Sc2TlInSe4 [P2/m] by r2SCANh+SOC => mixing enthalpy with respect to R-3m ScInSe2 and R-3m ScTlSe2 0.514 meV per atom